First-principles data

Crystal; Space group; Functional; Mass per unit volume [g/cc]; Energy above the convex hull of competing phases [meV/atom]
Li₂W₂O₇; No. 2; r²SCAN+U; 6.03; -4